DFT results

Crystal & Case & Functional & Remark & Nearest-neighbour distance from adsorbate Si to surface Si [Å] & d(Si–H) in the adsorbate [Å] & d(Si–I) in the adsorbate [Å] \\
\hline
SiHI adsorbate on RuSi(110) in the CsCl structure, terminated by both Ru and Si, carrying 14.4 preadsorbed Si per nm² & surface cell area 0.97 nm² & rev-vdW-DF2 & the surface itself rearranges & 2.32 & 1.50 & 2.49 \\